Formula; Symmetry; System; Functional; Total magnetic moment per atom [μB/atom]
FePd₂Cu; P4/mmm, No. 123; -; PBEsol; 0.87
ordered Fe₃Sn₀.₅Ge₀.₅; P4/mmm, No. 123; -; LDA (VWN); 1.61
NaMnSb; P4/nmm, No. 129; -1.5% uniaxial deformation along [100]; WC; 0.00
Sc₃VO₄Br₄; Fmm2, No. 42; at 6 GPa; rev-vdW-DF2+U; 0.17